Compound, Space group, Case, Theory, Remark, Result
yttrium nickel germanide (YNiGe), "Pnma, orthorhombic", "geometry optimized at the r²SCAN level, axis convention b < a < c", LAK, -, Sharvin conductance per unit area through the (111) plane 0.519 ×10¹⁵ S/m²
In-Zn-O in the amorphous phase (In:Zn at. ratio 1:3), -, "O atom (bonded to 3 Zn; 2.95 Å from the defect) at interstitial H (charge -1; as a hydroxyl; nearest metals Zn at 2.3 Å, Zn at 2.3 Å, Zn at 2.4 Å, Zn at 2.5 Å and Zn at 2.7 Å)", LAK on r2SCAN geometries, "such values missed their lab check; a learned potential made the glass; it may ionize in a larger cell; metals trap two of the electrons, and in HSE06 such forms are almost never as stable as charge +1; includes a lasting rearrangement of the glass", ¹⁷O quadrupolar coupling constant C_Q 3.16 MHz
antipolar Pbca-HfO2 with 18.8% of the host cations replaced by germanium, -, "fully relaxed Hf26Ge6O64 supercell, one special quasi-random structure", r2SCAN+rVV10, not checked against measurements; the monoclinic phase is strongly distorted, relative energy with respect to the monoclinic phase 106.9 meV per formula unit
Ru(CO)5* + O* -> Ru(CO)4* + CO2* on Ru (0001), -, -, harmonic transition-state theory on rev-vdW-DF2, "this method missed its lab check on barriers; only an estimate, as no saddle converged; a reactant or product has no intact minimum", "common logarithm of the rate constant of the back reaction in s⁻¹ per site, at 300 °C and unit coverages 2.4"